mBJ gives In2GaAlAs4 [R3m] a calculated band-gap energy of 0.77 eV.
r2SCAN gives HgCdSeTe [Pmm2] (remark: doubtful: the gap is so narrow that the bands may be crossed or inverted) a calculated band-gap energy of 0.09 eV.
HSE06@PBE predicts that trigonal elemental selenium has a calculated band-gap energy of 1.52 eV. In the lab, Se (P3221) shows a band gap of 1.74 eV (hexagonal, 300 K, direct).
PBE predicts that TaNbMoP3 [P3m1] has a calculated band-gap energy of 0.00 eV.
PBEsol gives MnNb2O6 [P42/mnm] a calculated band-gap energy of 0.35 eV.
PBEsol predicts that ZnSnCSe [I212121] (+1.5% uniaxial strain along [010]) has a calculated band-gap energy of 0.00 eV.
HSE06 predicts that tetragonal BaTiO3 [P4mm] (-1% uniaxial strain along [100]) has a calculated band-gap energy of 3.33 eV. Measurements on unstrained BaTiO3 (perovskite, P4mm) find a band gap of 3.3 eV (approximate).
r2SCAN predicts that ordered Sn$_{0.2}$Si$_{0.8}$C [P3m1, No. 156] ((0001) in-plane biaxial strain of -0.75%) has a calculated band-gap energy of 1.07 eV.